1. Mg2PtSi (P6_3/mmc, No. 194): SevenNet-0 (machine-learned potential) formation energy -0.60 eV per atom
2. Ca4PBiCl2 (P2/m, No. 10): PBEsol formation energy -1.52 eV per atom
3. Ba2ZnO2Cl2 (C2/m, No. 12): SevenNet-l3i5 (machine-learned potential) formation energy -2.28 eV per atom
4. HgGa4P4S (R3m, No. 160): GAM formation energy -0.28 eV per atom
5. ordered Ga0.25Al1.75NSb (R3m, No. 160): optB88-vdW (remark: doubtful: it includes the strain energy of another functional's geometry) formation energy -0.61 eV per atom
6. PtNiGeSi (Pmc2_1, No. 26): HSE06 formation energy -0.54 eV per atom
7. Cd3Hg3Se2Te2S2 (Cm, No. 8): rev-vdW-DF2 (remark: doubtful: it includes the strain energy of another functional's geometry) formation energy -0.33 eV per atom
8. NbBSe (R-3m, No. 166): optB86b-vdW formation energy -0.87 eV per atom
9. AgAsSe (P-3m1, No. 164): PET-MAD-S 1.6 (machine-learned potential) formation energy 0.05 eV per atom
10. TaAl2Cu (P4/mmm): SCAN formation energy -0.30 eV per atom
11. MgGa2SnO6 (P-3m1): r2SCAN+rVV10 (remark: doubtful: it includes the strain energy of another functional's geometry) formation energy -2.17 eV per atom
12. PbGe5SiC (Pmm2, No. 25): PET-OMAD-S (machine-learned potential) formation energy 0.36 eV per atom
13. ordered Mg2Zn0.5Cd0.5As2 (Cm, No. 8): PBEsol formation energy -0.39 eV per atom
14. Hf2ZrNi4Sb4 (I-42m): r2SCAN+rVV10 formation energy -0.69 eV per atom
15. InSbTeSSe (Pm, No. 6): HSE06+D3(BJ) formation energy -0.22 eV per atom
16. BaPt4O8 (R-3m, No. 166): r2SCAN-L (remark: doubtful: it includes the strain energy of another functional's geometry) formation energy -0.86 eV per atom
17. Na2N3I (P4/mbm, No. 127): PBEsol formation energy -0.55 eV per atom
18. GaAl2PSb2 (Imm2, No. 44): r2SCAN formation energy -0.33 eV per atom
19. Pb2AuI7 (P-1, No. 2): MACE-MPA-0+D3(BJ) (machine-learned potential) formation energy -0.71 eV per atom
20. KC2S2 (I4/mmm, No. 139): MS0 formation energy -0.27 eV per atom
21. YScCu2O4 (P-3m1, No. 164): r2SCAN formation energy -2.56 eV per atom
22. SnGeSe3 (R-3): LDA formation energy -0.15 eV per atom
23. Cd4Zn2STe5 (P3m1, No. 156): AM05 formation energy -0.38 eV per atom
24. HfTaGa (Ima2, No. 46): r2SCAN+D3(BJ)-ATM+SOC formation energy -0.41 eV per atom
25. ZrPdAgSn (F-43m): AM05 formation energy -0.45 eV per atom
26. YIr2B2C (I4/mmm, No. 139): r2SCAN-L formation energy -0.61 eV per atom
27. AlSc3Ru2 (P4/mmm): revTPSS (remark: doubtful: it includes the strain energy of another functional's geometry) formation energy -0.55 eV per atom
28. RbNa2CuO2 (I4/mmm, No. 139): AM05 formation energy -1.11 eV per atom
29. TiHf3Mo2C3 (P3m1, No. 156): LDA (remark: doubtful: it includes the strain energy of another functional's geometry) formation energy -0.53 eV per atom
30. YCuSnS3 (Ama2, No. 40): BEEF-vdW formation energy -1.14 eV per atom
31. ordered HgS0.75Se0.25 (Pmm2, No. 25): PET-MAD-S 1.6 (machine-learned potential) formation energy -0.23 eV per atom
32. YLaInSn (F-43m): PET-OMat-S (machine-learned potential) formation energy -0.58 eV per atom